{"compound": "K2AuCrF6", "space_group": "I4/mmm", "method": "r2SCAN+U", "mass per unit volume [g/cm³]": 4.44, "energy above the convex hull of competing phases [meV per atom]": 157}
{"compound": "InTaO3", "space_group": "P4mm", "method": "DFT (PBE)", "mass per unit volume [g/cm³]": 6.83, "energy above the convex hull of competing phases [meV per atom]": 118, "energy of cohesion [eV/atom]": 6.10}
{"compound": "TlCaBr3", "space_group": "Cmcm", "method": "r2SCAN+rVV10", "mass per unit volume [g/cm³]": 5.07, "energy above the convex hull of competing phases [meV per atom]": -22, "energy of cohesion [eV/atom]": 3.59}
{"compound": "Ba4Nb4O11", "space_group": "P4/mmm", "method": "r2SCAN meta-GGA", "mass per unit volume [g/cm³]": 6.58, "energy of cohesion [eV/atom]": 6.38, "density of states at the Fermi level [per eV per atom]": 0.25}
{"compound": "AgBi2SbO6", "space_group": "R3", "method": "r2SCAN+rVV10", "mass per unit volume [g/cm³]": 8.62, "energy above the convex hull of competing phases [meV per atom]": 72, "energy of cohesion [eV/atom]": 4.07}
{"compound": "LaAu2", "space_group": "P6/mmm", "method": "r2SCAN meta-GGA", "mass per unit volume [g/cm³]": 12.14, "energy of cohesion [eV/atom]": 4.48, "density of states at the Fermi level [per eV per atom]": 0.72}
{"compound": "Na2RhH7", "space_group": "Cmcm", "method": "r2SCAN meta-GGA", "mass per unit volume [g/cm³]": 2.64, "energy above the convex hull of competing phases [meV per atom]": -2, "energy of cohesion [eV/atom]": 2.69}
{"compound": "Ba2CrMoO6", "space_group": "I4/mmm", "method": "r2SCAN+U", "mass per unit volume [g/cm³]": 6.67}
{"compound": "ThIn", "space_group": "Pnma", "method": "r2SCAN meta-GGA", "mass per unit volume [g/cm³]": 9.48, "energy of cohesion [eV/atom]": 4.56}
{"compound": "rhodium oxyhydroxide", "space_group": "Pnnm", "system": "NSP calculation", "method": "r2SCAN meta-GGA", "mass per unit volume [g/cm³]": 6.91, "energy of cohesion [eV/atom]": 4.38}
{"compound": "Li2IrO4", "space_group": "P2/c", "method": "r2SCAN meta-GGA", "mass per unit volume [g/cm³]": 6.00, "energy of cohesion [eV/atom]": 4.44}
{"compound": "W2Ir6B", "space_group": "P-3m1", "method": "r2SCAN meta-GGA", "mass per unit volume [g/cm³]": 20.34, "energy above the convex hull of competing phases [meV per atom]": 251, "energy of cohesion [eV/atom]": 7.32, "density of states at the Fermi level [per eV per atom]": 1.02}